{"formula": "Ta₂NbN₃", "sg": "No. 44", "case": "+3.6% uniaxial strain parallel to [001]", "xc": "PBEsol", "density of electronic states g(E) within roughly 0.4 eV on either side of the Fermi level [states/eV per atom]": 0.088, "strain energy [meV/atom]": 23.12, "uniaxial stress (tension positive) [GPa]": 19.38}